Relaxed structures from a DFT study of interstitial N near the interface of amorphous Al2O3 on amorphous InGaZnO4

They can include metastable forms and reference structures, such as a clean host or a free molecule. Learned potentials proposed many of the starting structures, and made any amorphous part.

A periodic cell (Al52Ga20In20NO158Zn20, charge +1), relaxed in r2SCAN:
271
Lattice="11 0 0 0 11 0 0 0 25.6374" pbc="T T T"
O 7.569 9.487 0.228
O 0.28 9.926 0.249
Ga 8.3 3.767 0.315
In 2.574 3.953 0.502
Zn 6.953 0.263 0.686
Zn 3.551 0.545 0.685
O 5.7 7.192 0.664
In 9.409 9.097 1.048
Ga 5.692 5.306 1.08
O 8.966 5.343 1.103
In 3.575 7.516 1.087
O 1.391 7.727 1.149
O 5.849 3.239 1.176
In 10.948 6.151 1.175
O 3.838 5.388 1.332
O 9.093 2.672 1.6
Zn 10.996 2.908 1.644
O 3.341 9.827 1.616
O 0.42 0.984 1.745
O 3.097 2.206 1.657
Zn 1.464 9.65 1.848
O 0.936 4.486 2.192
O 5.828 0.299 2.363
O 8.79 10.626 2.44
O 9.644 7.562 2.541
Ga 5.786 2.132 2.575
O 6.389 5.561 2.871
Zn 8.444 5.837 2.957
Ga 10.364 0.316 3.075
O 4.284 7.702 3.101
Ga 2.84 2.027 3.45
Zn 8.851 2.897 3.493
O 0.399 9.748 3.506
In 4.259 9.887 3.509
O 1.033 6.722 3.743
O 7.155 2.122 3.825
O 4.591 2.701 3.904
Zn 4.976 4.71 3.967
Ga 1.334 4.879 3.987
Ga 10.725 8.005 3.98
In 7.359 10.927 4.098
O 2.914 0.38 4.217
O 9.375 4.562 4.249
Zn 2.856 7.131 4.273
In 6.022 7.328 4.294
O 1.632 3.017 4.367
O 10.107 1.488 4.471
O 6.016 9.392 4.468
O 3.205 5.202 4.594
O 7.929 6.901 4.974
O 2.946 8.84 5.143
Zn 1.587 10.194 5.056
O 8.763 10.055 5.42
Ga 5.74 2.446 5.486
O 6.174 4.259 5.542
Zn 0.146 2.954 5.662
O 10.659 8.162 5.788
O 6.578 0.9 5.918
O 0.865 4.909 5.931
In 8.288 4.997 5.941
O 5.065 6.824 6.142
In 9.758 0.545 6.42
In 2.813 4.08 6.415
O 4.177 2.382 6.618
In 8.654 8.243 6.562
Zn 0.291 6.551 6.723
O 0.8 10.755 6.749
In 3.864 8.284 6.941
O 9.765 2.621 7.037
Zn 2.771 0.926 7.076
O 1.542 2.523 7.177
O 9.406 6.307 7.331
O 4.149 10.39 7.316
Zn 5.701 5.388 7.353
O 1.727 7.689 7.614
In 6.341 10.83 7.638
O 7.008 8.829 7.721
O 7.47 4.436 7.796
Ga 0.768 9.288 7.904
O 8.44 0.417 8.078
O 4.023 4.546 8.114
In 8.111 2.556 8.498
O 6.1 1.859 8.646
Ga 4.425 2.672 8.561
O 10.12 9.04 8.724
In 0.259 3.034 8.767
Zn 8.633 5.552 8.989
O 4.201 8.296 9.049
O 3.335 1.139 9.109
Ga 3.872 10.188 9.228
O 5.956 6.085 9.29
O 1.946 9.752 9.346
O 9.47 3.827 9.648
Zn 2.155 7.616 9.581
In 6.329 8.14 9.579
O 10.946 1.183 9.673
O 5.701 10.354 9.838
In 9.403 10.85 9.869
O 1.688 3.867 10.02
Zn 1.659 0.516 10.104
Ga 4.519 5.255 10.091
O 8.291 7.184 10.072
O 4.535 3.387 10.364
O 0.433 6.85 10.376
Ga 9.977 7.916 10.408
Zn 6.16 1.248 10.542
O 8.109 1.435 10.534
O 3.114 6.386 10.696
Ga 2.917 2.989 11.188
O 9.925 9.508 11.383
In 1.157 5.259 11.574
O 2.268 1.364 11.705
In 9.225 2.746 11.659
Zn 7.183 5.896 11.701
O 3.43 9.342 11.744
O 5.274 5.79 11.89
Ga 4.223 7.44 11.868
O 5.914 8.387 11.976
O 5.242 1.212 12.201
O 0.028 3.399 12.333
O 8.122 4.365 12.327
Zn 5.056 10.31 12.259
N 8.602 7.13 12.425
O 2.77 4.189 12.562
O 10.191 0.858 12.803
Ga 0.951 1.492 12.945
Ga 10.574 9.929 13.113
O 8.376 8.038 13.237
Ga 2.415 9.086 13.28
Zn 4.313 4.854 13.42
O 0.671 8.341 13.355
O 0.411 5.592 13.533
O 3.381 7.363 13.473
Ga 5.925 2.005 13.674
O 7.785 2.116 13.756
Ga 6.511 8.436 13.783
O 1.37 10.723 13.792
O 5.882 3.824 13.974
Al 7.754 4.014 14.021
Al 0.059 3.971 14.127
O 6.188 10.202 14.055
O 0.981 2.48 14.417
Al 0.594 6.993 14.516
O 9.538 10.034 14.625
O 9.413 3.721 14.85
In 9.267 1.128 14.902
O 7.484 5.602 14.954
O 3.109 9.265 15.06
O 5.713 7.594 15.244
O 4.13 5.681 15.335
Al 3.628 7.496 15.313
O 5.29 1.456 15.363
O 10.174 7.219 15.521
O 1.946 6.745 15.593
Al 1.892 10.433 15.592
Al 6.141 10.931 15.673
Al 5.841 5.675 15.798
O 3.065 3.404 15.85
O 0.644 4.277 16.038
Al 9.835 8.953 15.98
Al 1.422 2.515 16.134
Al 2.438 5.059 16.064
Al 8.626 6.482 16.052
O 7.772 0.305 16.249
O 2.232 0.966 16.293
O 8.186 8.257 16.308
Al 4.591 2.758 16.422
O 0.476 9.618 16.358
O 10.537 1.875 16.536
Al 9.816 3.572 16.696
O 5.766 4.093 16.751
O 5.512 9.731 16.79
Al 6.534 8.23 16.938
O 8.918 5.127 17.17
O 8.075 2.783 17.259
O 6.682 6.392 17.331
O 3.907 7.656 17.267
Al 7.284 4.297 17.633
O 2.727 10.153 17.721
Al 7.869 1.13 17.811
O 2.485 5.229 17.833
O 4.288 1.924 17.932
Al 4.179 9.292 17.858
O 1.546 2.585 18.059
Al 0.979 9.577 18.085
Al 2.627 1.024 18.154
Al 2.725 6.871 18.361
O 10.32 3.522 18.513
Al 10.871 1.785 18.643
O 1.367 7.939 18.567
O 10.196 9.097 18.592
O 6.456 0.512 18.664
Al 1.157 4.307 18.671
O 6.751 8.493 18.71
O 0.865 0.212 18.823
O 9.306 0.808 18.775
O 0.116 5.746 18.917
Al 7.205 6.778 19.146
Al 9.459 5.045 19.244
O 7.47 4.737 19.332
O 8.941 6.828 19.323
Al 10.693 7.442 19.293
Al 5.098 1.501 19.49
O 4.551 9.324 19.64
Al 9.472 10.297 19.677
Al 6.372 9.956 19.811
O 3.328 0.877 19.899
O 3.461 6.728 19.958
O 5.946 6.38 20.339
O 0.448 1.926 20.444
O 1.89 4.239 20.355
O 5.985 2.794 20.458
O 7.983 10.17 20.526
Al 0.97 0.207 20.724
Al 6.147 4.617 20.798
Al 4.845 7.753 20.759
O 5.554 0.341 20.897
O 2.052 9.757 20.854
O 9.766 4.708 20.966
O 0.096 7.479 21.023
Al 3.748 10.456 20.965
Al 2.95 5.473 21.083
O 10.438 10.387 21.102
Al 1.3 2.995 21.49
O 6.204 8.763 21.467
O 4.383 4.573 21.647
Al 6.594 1.65 21.831
Al 0.055 5.785 21.836
Al 1.653 8.18 21.787
O 3.611 8.257 22.013
O 1.827 6.289 22.17
Al 7.587 9.611 22.155
O 8.26 2.342 22.263
O 7.183 4.86 22.307
Al 8.862 4.193 22.407
O 1 0.487 22.539
O 2.698 2.459 22.508
O 0.452 3.988 22.648
O 3.861 10.928 22.775
Al 4.145 3.372 22.929
Al 10.607 10.255 22.886
O 6.981 0.1 23.019
O 9.061 9.083 23.007
O 5.609 2.397 23.137
O 9.786 5.94 23.113
Al 2.47 0.86 23.318
O 0.768 8.872 23.289
O 5.022 6.446 23.601
Al 4.142 7.917 23.643
Al 6.576 5.768 23.714
Al 9.278 7.467 23.777
Al 5.345 10.834 23.758
Al 8.707 1.729 23.884
O 10.003 0.542 24.202
O 9.317 3.546 24.212
O 7.577 7.173 24.201
Al 0.103 3.952 24.34
O 5.357 9.127 24.26
O 4.062 3.485 24.696
O 2.828 8.055 24.779
O 2.15 0.543 24.979
Al 5.715 2.65 25.028
Al 1.046 8.405 25.025
O 6.697 4.616 25.1
O 5.198 0.817 25.245
O 7.503 1.96 25.189
O 0.997 5.166 25.226
O 10.27 7.673 25.24
Al 6.556 8.228 25.211
O 0.597 2.593 25.352
Al 0.446 0.759 25.512

A periodic cell (Al52Ga20In20NO158Zn20, charge +1), relaxed in r2SCAN:
271
Lattice="11 0 0 0 11 0 0 0 25.6374" pbc="T T T"
O 7.566 9.486 0.228
O 0.273 9.922 0.245
Ga 8.298 3.759 0.31
In 2.572 3.95 0.503
Zn 6.928 0.259 0.659
Zn 3.536 0.543 0.666
O 5.704 7.197 0.678
In 9.405 9.09 1.049
Ga 5.691 5.307 1.083
O 8.967 5.334 1.103
In 3.572 7.514 1.082
O 1.384 7.723 1.144
O 5.844 3.231 1.18
In 10.947 6.143 1.162
O 3.836 5.388 1.332
O 9.086 2.665 1.604
Zn 10.991 2.9 1.637
O 3.346 9.823 1.608
O 0.417 0.975 1.742
O 3.094 2.197 1.654
Zn 1.467 9.649 1.835
O 0.938 4.477 2.192
O 5.844 0.288 2.363
O 9.656 7.549 2.541
O 8.813 10.596 2.473
Ga 5.806 2.122 2.578
O 6.393 5.55 2.88
Zn 8.454 5.822 2.956
Ga 10.385 0.303 3.089
O 4.291 7.696 3.103
Ga 2.855 2.011 3.448
Zn 8.865 2.878 3.5
O 0.426 9.737 3.512
In 4.279 9.877 3.497
O 7.166 2.104 3.84
O 1.053 6.707 3.752
O 4.606 2.682 3.911
Zn 4.996 4.688 3.983
Ga 1.354 4.862 3.986
Ga 10.747 7.994 3.971
In 7.377 10.91 4.107
O 2.934 0.363 4.215
O 9.38 4.548 4.251
Zn 2.869 7.124 4.277
In 6.027 7.311 4.303
O 1.653 3.004 4.37
O 10.123 1.47 4.493
O 6.031 9.374 4.469
O 3.227 5.194 4.611
O 7.937 6.886 4.984
Zn 1.614 10.179 5.063
O 2.973 8.824 5.162
Ga 5.752 2.421 5.495
O 8.763 10.055 5.462
O 6.192 4.232 5.561
Zn 0.167 2.931 5.67
O 10.673 8.152 5.781
O 6.58 0.87 5.932
O 0.881 4.888 5.932
In 8.303 4.983 5.945
O 5.11 6.811 6.183
In 2.826 4.068 6.428
In 9.775 0.533 6.459
O 4.188 2.374 6.638
In 8.671 8.226 6.556
Zn 0.319 6.541 6.703
O 0.819 10.735 6.758
In 3.881 8.264 6.961
Zn 2.789 0.902 7.11
O 9.775 2.615 7.053
O 1.559 2.505 7.189
O 9.441 6.3 7.332
Zn 5.737 5.369 7.382
O 4.169 10.363 7.354
O 1.737 7.671 7.62
In 6.369 10.796 7.654
O 7.498 4.452 7.817
O 7.063 8.793 7.776
Ga 0.778 9.272 7.91
O 8.453 0.408 8.123
O 4.051 4.554 8.135
In 8.12 2.552 8.511
O 6.117 1.847 8.649
Ga 4.442 2.652 8.571
O 10.122 9.026 8.731
In 0.269 3 8.788
Zn 8.736 5.537 8.987
O 3.359 1.109 9.134
O 4.246 8.252 9.066
Ga 3.9 10.142 9.274
O 6.01 6.033 9.419
O 1.962 9.706 9.355
O 10.978 1.109 9.602
Zn 2.141 7.599 9.591
In 6.365 8.132 9.633
O 9.481 3.806 9.671
O 5.746 10.33 9.838
In 9.395 10.869 9.943
O 1.7 3.853 10.017
Zn 1.679 0.471 10.11
Ga 4.47 5.232 10.105
O 8.323 7.063 10.232
Ga 9.983 7.926 10.349
O 4.544 3.361 10.367
O 0.413 6.829 10.38
Zn 6.162 1.227 10.538
O 8.111 1.476 10.566
O 3.092 6.381 10.706
Ga 2.922 2.955 11.182
Zn 7.102 5.78 11.35
O 9.864 9.455 11.411
In 1.179 5.249 11.583
O 2.233 1.353 11.7
In 9.139 2.825 11.731
O 3.481 9.351 11.707
O 5.24 5.772 11.915
Ga 4.244 7.423 11.882
O 5.963 8.347 11.992
O 5.269 1.143 12.2
O 10.974 3.434 12.335
Zn 5.141 10.244 12.285
O 8.094 4.542 12.352
O 2.78 4.15 12.543
O 10.175 0.813 12.797
Ga 0.919 1.492 12.94
Ga 10.569 9.897 13.142
O 8.332 7.763 13.281
O 0.71 8.359 13.308
Ga 2.449 9.124 13.252
Zn 4.301 4.819 13.442
O 3.382 7.408 13.47
O 0.587 5.585 13.575
Ga 5.948 1.946 13.665
O 7.834 2.162 13.715
N 9.072 6.92 13.822
Ga 6.553 8.364 13.846
O 1.377 10.743 13.771
O 5.838 3.74 13.902
Al 7.664 4.068 14.025
Al 0.046 4.011 14.131
O 6.239 10.153 14.071
O 0.927 2.49 14.404
Al 0.624 7.042 14.505
O 9.535 9.961 14.667
O 9.377 3.901 14.818
In 9.269 1.076 14.89
O 3.133 9.317 15.04
O 7.28 5.501 15.068
O 4.073 5.681 15.308
Al 3.623 7.533 15.312
O 5.647 7.595 15.294
O 5.299 1.43 15.36
O 1.954 6.804 15.613
Al 1.903 10.476 15.551
O 10.329 7.295 15.675
Al 6.15 10.905 15.682
O 3.031 3.415 15.834
Al 8.703 6.44 15.757
Al 5.72 5.708 15.918
O 0.624 4.298 16.034
Al 2.406 5.087 16.043
Al 1.388 2.54 16.12
O 7.776 0.324 16.249
O 8.159 8.168 16.234
Al 9.837 8.975 16.159
O 2.215 0.997 16.284
O 0.508 9.696 16.339
Al 4.557 2.752 16.402
O 10.48 1.923 16.487
Al 9.759 3.632 16.667
O 5.679 4.091 16.793
O 5.533 9.721 16.808
Al 6.546 8.195 16.952
O 8.887 5.219 17.112
O 8.034 2.856 17.215
O 3.866 7.686 17.267
O 6.518 6.385 17.443
Al 7.248 4.401 17.583
O 2.747 10.197 17.738
Al 7.848 1.205 17.788
O 2.457 5.252 17.817
O 4.258 1.925 17.919
Al 4.183 9.308 17.854
O 1.506 2.602 18.047
Al 1.008 9.621 18.044
Al 2.614 1.053 18.143
Al 2.682 6.899 18.345
O 10.116 9.123 18.421
O 10.283 3.556 18.483
O 6.448 0.559 18.648
Al 10.845 1.823 18.642
Al 1.126 4.335 18.644
O 1.329 7.986 18.561
O 6.783 8.526 18.713
O 0.834 0.227 18.808
O 9.284 0.852 18.75
O 0.093 5.775 18.894
Al 9.428 5.079 19.224
Al 7.187 6.796 19.162
O 7.47 4.762 19.316
Al 10.66 7.467 19.252
O 8.923 6.862 19.355
Al 5.085 1.535 19.474
O 4.554 9.345 19.634
Al 9.455 10.317 19.612
Al 6.372 9.986 19.79
O 3.3 0.917 19.904
O 3.438 6.753 19.939
O 1.867 4.255 20.333
O 0.423 1.936 20.434
O 5.936 6.402 20.368
O 5.972 2.819 20.453
O 7.983 10.209 20.507
Al 0.966 0.214 20.694
Al 6.143 4.637 20.79
Al 4.832 7.776 20.751
O 2.063 9.771 20.84
O 5.542 0.368 20.878
O 9.759 4.721 20.943
Al 3.747 10.492 20.944
O 0.088 7.509 20.985
O 10.444 10.354 21.036
Al 2.934 5.488 21.058
Al 1.282 3.012 21.471
O 6.194 8.794 21.459
O 4.361 4.589 21.642
Al 6.583 1.672 21.819
Al 0.035 5.81 21.8
Al 1.649 8.189 21.762
O 3.601 8.243 22.014
O 1.801 6.297 22.145
Al 7.583 9.633 22.131
O 8.254 2.353 22.252
O 7.179 4.864 22.304
Al 8.865 4.205 22.393
O 0.979 0.484 22.511
O 2.676 2.469 22.501
O 0.424 3.987 22.634
Al 10.597 10.248 22.843
O 3.851 10.939 22.761
Al 4.127 3.382 22.921
O 6.971 0.114 23.007
O 9.053 9.093 22.982
O 5.597 2.412 23.129
O 9.775 5.957 23.087
Al 2.449 0.861 23.296
O 0.759 8.873 23.27
O 5.018 6.447 23.632
Al 4.134 7.915 23.642
Al 6.574 5.768 23.714
Al 5.335 10.835 23.741
Al 9.27 7.478 23.761
Al 8.698 1.732 23.87
O 9.993 0.539 24.18
O 9.309 3.553 24.21
O 7.574 7.176 24.2
Al 0.099 3.944 24.33
O 5.347 9.132 24.259
O 4.051 3.485 24.692
O 2.819 8.057 24.777
O 2.134 0.538 24.958
Al 5.707 2.656 25.021
Al 1.036 8.406 25.01
O 6.691 4.616 25.105
O 5.189 0.818 25.233
O 7.496 1.962 25.181
O 0.994 5.155 25.22
O 10.263 7.673 25.229
Al 6.547 8.228 25.207
O 0.582 2.585 25.347
Al 0.431 0.751 25.498

A periodic cell (Al52Ga20In20NO158Zn20, charge +2, net moment 1 μB), relaxed in r2SCAN:
271
Lattice="11 0 0 0 11 0 0 0 25.6374" pbc="T T T"
O 7.571 9.487 0.244
Ga 8.306 3.764 0.315
O 0.282 9.929 0.26
In 2.585 3.961 0.507
Zn 6.946 0.264 0.675
Zn 3.551 0.55 0.686
O 5.707 7.193 0.672
Ga 5.703 5.309 1.086
O 8.978 5.341 1.101
In 3.586 7.518 1.09
In 9.414 9.099 1.055
O 5.864 3.244 1.185
In 10.956 6.153 1.167
O 1.4 7.729 1.159
O 3.849 5.39 1.355
O 9.101 2.674 1.607
Zn 0.005 2.916 1.642
O 3.354 9.834 1.629
O 3.114 2.211 1.662
O 0.438 0.993 1.753
Zn 1.476 9.654 1.843
O 0.947 4.494 2.201
O 5.849 0.301 2.378
O 8.812 10.62 2.465
Ga 5.807 2.136 2.579
O 9.658 7.563 2.554
O 6.413 5.569 2.883
Zn 8.468 5.833 2.949
Ga 10.383 0.326 3.079
O 4.315 7.711 3.108
Ga 2.868 2.034 3.452
Zn 8.865 2.904 3.496
O 0.421 9.757 3.51
In 4.296 9.896 3.507
O 7.17 2.127 3.839
O 1.051 6.732 3.769
O 4.616 2.715 3.912
Zn 4.998 4.718 3.97
Ga 1.363 4.889 3.986
Ga 10.744 8.019 3.983
In 7.381 10.928 4.103
O 2.967 0.399 4.245
O 9.394 4.567 4.255
Zn 2.872 7.153 4.259
In 6.053 7.33 4.299
O 1.678 3.033 4.383
O 10.132 1.498 4.482
O 6.041 9.393 4.495
O 3.237 5.228 4.617
O 7.96 6.916 4.999
Zn 1.624 10.208 5.03
O 2.979 8.849 5.153
Ga 5.77 2.449 5.481
O 8.774 10.071 5.451
O 6.207 4.26 5.559
Zn 0.165 2.961 5.652
O 10.694 8.193 5.8
O 6.602 0.905 5.931
O 0.881 4.907 5.93
In 8.32 5.012 5.946
O 5.15 6.83 6.191
In 9.783 0.561 6.43
In 2.829 4.083 6.408
O 4.202 2.403 6.634
In 8.68 8.258 6.563
Zn 0.327 6.557 6.69
O 0.843 10.781 6.728
In 3.902 8.273 6.935
O 9.781 2.639 7.043
Zn 2.795 0.924 7.054
O 1.566 2.53 7.178
Zn 5.745 5.352 7.347
O 9.454 6.33 7.343
O 4.202 10.374 7.325
O 1.763 7.683 7.59
In 6.374 10.829 7.643
O 7.506 4.481 7.822
O 7.074 8.841 7.795
Ga 0.801 9.287 7.83
O 8.46 0.434 8.095
O 4.056 4.581 8.134
In 8.124 2.571 8.491
O 6.116 1.866 8.65
Ga 4.43 2.656 8.565
O 10.144 9.066 8.665
In 0.278 3.017 8.764
Zn 8.76 5.548 8.99
O 3.347 1.117 9.093
O 4.254 8.262 9.055
Ga 3.892 10.164 9.218
O 1.965 9.725 9.312
O 6.019 6.02 9.473
O 10.976 1.15 9.632
Zn 2.129 7.626 9.557
In 6.357 8.136 9.615
O 9.494 3.816 9.662
O 5.691 10.357 9.901
In 9.405 10.878 9.896
O 1.705 3.859 10.015
Zn 1.684 0.493 10.084
Ga 4.413 5.238 10.05
O 8.327 7.139 10.173
Ga 10.012 7.96 10.243
O 0.405 6.828 10.325
O 4.52 3.375 10.363
Zn 6.163 1.285 10.543
O 8.109 1.46 10.539
O 3.053 6.389 10.677
Ga 2.912 2.977 11.21
Zn 7.004 5.611 11.274
O 9.882 9.456 11.366
In 1.122 5.241 11.553
O 2.266 1.344 11.696
In 9.188 2.76 11.698
O 3.412 9.327 11.726
Ga 4.183 7.418 11.841
O 5.185 5.773 11.919
O 5.903 8.367 11.96
Zn 5.037 10.338 12.136
O 5.236 1.235 12.196
O 10.997 3.412 12.321
O 8.071 4.447 12.282
O 2.738 4.185 12.569
N 8.639 7.031 12.585
O 10.207 0.834 12.758
Ga 0.962 1.472 12.948
Ga 10.603 9.928 13.08
O 8.311 7.897 13.284
O 0.682 8.334 13.33
Ga 2.429 9.098 13.296
Zn 4.282 4.841 13.447
O 0.372 5.607 13.5
O 3.436 7.407 13.493
Ga 5.934 2.007 13.672
O 7.808 2.144 13.679
Ga 6.246 8.438 13.782
O 1.37 10.717 13.802
O 5.878 3.823 13.97
Al 7.725 4.074 13.998
O 6.147 10.208 14.044
Al 0.043 3.982 14.119
O 0.97 2.489 14.393
Al 0.573 6.992 14.502
O 9.506 9.997 14.552
O 9.383 3.764 14.817
In 9.251 1.11 14.87
O 7.45 5.63 14.957
O 3.093 9.26 15.082
O 4.111 5.679 15.346
Al 3.595 7.49 15.347
O 5.677 7.594 15.286
O 5.301 1.467 15.361
O 10.135 7.22 15.481
O 1.921 6.736 15.573
Al 1.885 10.423 15.634
Al 6.122 10.929 15.677
O 3.05 3.401 15.842
Al 5.819 5.678 15.827
Al 9.808 8.956 15.941
O 0.626 4.28 16.008
Al 1.398 2.515 16.119
Al 2.415 5.052 16.065
Al 8.595 6.487 16.077
O 7.767 0.295 16.224
O 2.217 0.976 16.286
O 8.176 8.27 16.317
Al 4.575 2.76 16.424
O 0.43 9.627 16.357
O 10.508 1.878 16.482
Al 9.788 3.568 16.677
O 5.75 4.097 16.764
O 5.493 9.731 16.796
Al 6.534 8.248 16.966
O 8.058 2.771 17.236
O 8.898 5.119 17.166
O 6.679 6.408 17.335
O 3.877 7.652 17.274
Al 7.274 4.278 17.644
O 2.691 10.145 17.687
Al 7.864 1.12 17.798
O 2.462 5.227 17.829
O 4.271 1.919 17.927
Al 4.15 9.292 17.861
O 1.519 2.587 18.047
Al 0.939 9.573 18.094
Al 2.606 1.027 18.152
Al 2.703 6.865 18.376
O 10.298 3.515 18.499
O 1.346 7.935 18.56
O 10.185 9.097 18.624
O 6.448 0.511 18.652
Al 10.86 1.789 18.666
Al 1.144 4.303 18.681
O 6.75 8.499 18.726
O 0.856 0.216 18.823
O 9.3 0.806 18.765
O 0.104 5.739 18.923
Al 7.197 6.777 19.159
O 7.462 4.731 19.335
Al 9.448 5.038 19.252
O 8.932 6.821 19.323
Al 10.68 7.438 19.306
Al 5.088 1.5 19.488
O 4.535 9.323 19.634
Al 9.458 10.304 19.691
Al 6.36 9.96 19.82
O 3.313 0.869 19.891
O 3.449 6.725 19.964
O 5.934 6.377 20.341
O 0.443 1.929 20.448
O 1.889 4.235 20.357
O 5.975 2.792 20.457
O 7.969 10.188 20.536
Al 0.965 0.207 20.729
Al 6.136 4.614 20.806
Al 4.836 7.753 20.762
O 5.541 0.341 20.892
O 2.041 9.753 20.853
O 9.762 4.702 20.972
O 0.089 7.474 21.032
Al 3.737 10.453 20.968
Al 2.945 5.471 21.093
O 10.428 10.4 21.111
Al 1.3 2.994 21.499
O 6.196 8.767 21.464
O 4.378 4.574 21.654
Al 6.589 1.649 21.832
Al 0.052 5.781 21.846
Al 1.646 8.178 21.794
O 3.606 8.261 22.016
O 1.823 6.289 22.178
Al 7.58 9.611 22.162
O 8.255 2.342 22.266
O 7.178 4.861 22.31
Al 8.855 4.191 22.413
O 1 0.492 22.542
O 2.699 2.46 22.514
O 0.454 3.991 22.651
O 3.858 10.928 22.777
Al 4.145 3.373 22.937
Al 10.603 10.258 22.893
O 6.973 0.102 23.02
O 9.057 9.085 23.011
O 5.607 2.396 23.141
O 9.783 5.938 23.121
Al 2.47 0.861 23.322
O 0.766 8.876 23.294
O 5.021 6.451 23.608
Al 4.142 7.923 23.646
Al 6.576 5.771 23.718
Al 9.28 7.469 23.781
Al 5.34 10.837 23.761
Al 8.708 1.729 23.885
O 10.004 0.542 24.209
O 9.32 3.544 24.216
O 7.578 7.175 24.206
Al 0.106 3.953 24.343
O 5.36 9.131 24.266
O 4.069 3.491 24.704
O 2.832 8.062 24.787
O 2.15 0.541 24.983
Al 5.721 2.656 25.032
Al 1.05 8.41 25.028
O 6.701 4.618 25.104
O 7.506 1.961 25.194
O 1.006 5.165 25.229
O 10.274 7.676 25.246
Al 6.559 8.231 25.216
O 5.201 0.82 25.252
O 0.6 2.596 25.356
Al 0.448 0.762 25.516
